DFT results

r²SCAN run on ordered SrS₀.₂₅Se₀.₇₅ (Pmmm, no. 47) finished: formation energy = -2.40 eV per atom
WC run on LiZrPdIn (F4̄3m, no. 216) finished: theoretical smallest direct gap = 1.032 eV
LDA run on BiSb₃SeTe₅ (Cm, no. 8) finished: volume = 30.9 Å³ per atom
MACE-MPA-0 (machine-learned potential) run on SrO2 (Immm) finished: energy relative to the C2/c structure = -6.96 meV/atom
HSE06 run on CaMg₃Se₄ (Cm, no. 8) finished: volume = 28.5 Å³ per atom
r²SCAN run on niobium gallium carbide (R3m, no. 160) (remark: without LO-TO splitting) finished: highest zone-center phonon frequency = 628 cm⁻¹
r²SCAN run on ScGe2InSeS4 (Cm) (remark: doubtful) finished: hole mass (harmonic mean over directions) = 0.351 m_e
HSEsol+SOC run on CaAu₂AlS₄ (I4̄2m, no. 121) finished: theoretical band gap = 0.00 eV
WC run on Au₄CuIn (P3m1, no. 156) finished: theoretical band gap = 0.00 eV
r²SCAN run on L12 FePd₃ (Pm3̄m, no. 221), +1.5% isotropic strain within the (110) plane finished: net magnetic moment = 1.10 μB per atom [lab value: unstrained FePd3 (Cu3Au type (L1_2), Pm-3m): saturation moment per atom = 0.975 μB]
SCAN run on WRh3 (Pm-3m) finished: formation energy = -0.23 eV per atom
PBEsol run on BaCaHg2Al2 (P-3m1) finished: bulk modulus = 47 GPa
r2SCANh run on ordered Ga₀.₅Al₀.₅P₀.₇₅Sb₀.₂₅ (P3m1, no. 156) finished: theoretical smallest direct gap = 0.640 eV
r²SCAN run on LaAuOS (P4/nmm) finished: volume = 18.6 Å³ per atom
LDA run on ordered In₀.₂₅Al₀.₇₅P₀.₇₅Sb₀.₂₅ (Pmm2, no. 25), -1.5% isotropic strain within the (001) plane (remark: without LO-TO splitting) finished: highest zone-center phonon frequency = 436 cm⁻¹
TASK run on Ti₂Pt₂PbSi (R3m, no. 160) finished: theoretical band gap = 0.89 eV